Calculated properties

BiSb3S6, sheet by r²SCAN+rVV10 (remark: doubtful) → E_vac − E_VBM 6.21 eV
WMoS4, two-dimensional structure, isotropic in-plane strain of +4% by DFT-LDA → E_vac − E_VBM 5.87 eV
MoS2 (molybdenum disulfide), two-dimensional structure, isotropic in-plane strain of +1.6% by HSE06@PBE → E_vac − E_VBM 6.08 eV
LaLuGeI2, sheet by MS2 (remark: doubtful) → E_vac − E_VBM 4.60 eV
Bi2PCl2I, two-dimensional structure by rev-vdW-DF2 → E_vac − E_VBM 5.17 eV
GeSb2Se4, two-dimensional structure by PBE0@PBE (remark: doubtful) → E_vac − E_VBM 5.37 eV
AsSbI6, two-dimensional structure by r2SCAN meta-GGA → E_vac − E_VBM 6.30 eV
ZrS2 (zirconium disulfide), two-dimensional structure, with the lattice vectors of SnS2 by DFT-LDA → E_vac − E_VBM 6.51 eV
GeSe, sheet, -0.8% uniaxial strain in its plane, at right angles to a shortest lattice vector by optB88-vdW (remark: doubtful) → E_vac − E_VBM 6.26 eV
Hf2SnS6, two-dimensional structure by DFT (PBEsol) → E_vac − E_VBM 6.52 eV
Mo2SeTe3, two-dimensional structure by r2SCAN meta-GGA (remark: doubtful) → E_vac − E_VBM 5.25 eV
SnZnSe2, two-dimensional structure by PBE0@PBE (remark: doubtful) → E_vac − E_VBM 7.02 eV
CrMoO6, two-dimensional structure by rSCAN (remark: doubtful) → E_vac − E_VBM 9.10 eV
W2Mo2S5Se3, sheet, +1.2% uniaxial strain in its plane, at right angles to a shortest lattice vector by HSE06@PBE (remark: doubtful) → E_vac − E_VBM 5.49 eV
GeBiSbTe4, sheet by DFT (PBE) (remark: doubtful) → E_vac − E_VBM 4.62 eV
BiSbS3, two-dimensional structure by DFT-LDA → E_vac − E_VBM 6.08 eV
MoSe2 (molybdenum diselenide), two-dimensional structure by DFT (PBEsol) → E_vac − E_VBM 5.36 eV
W2S3Se, two-dimensional structure, isotropic in-plane strain of +1% by PBE0@PBE (remark: doubtful) → E_vac − E_VBM 6.36 eV
PtS2 (platinum disulfide), two-dimensional structure, with the lattice vectors of PtSe2 by HSEsol → E_vac − E_VBM 6.87 eV
SnGeSe2, two-dimensional structure, isotropic in-plane strain of +4.5% by DFT-LDA → E_vac − E_VBM 5.28 eV
Li4OI2, two-dimensional structure by HSE06 hybrid DFT → E_vac − E_VBM 6.69 eV
CdCl2 (cadmium chloride), two-dimensional structure by DFT (PBE) → E_vac − E_VBM 8.05 eV
WMoSe3Te, two-dimensional structure, ε = +1.5% along the shortest lattice translation, zero transverse strain by HSE06@PBE (remark: doubtful) → E_vac − E_VBM 5.42 eV
Sb2SeTe2, two-dimensional structure by DFT (PBE) (remark: doubtful) → E_vac − E_VBM 5.55 eV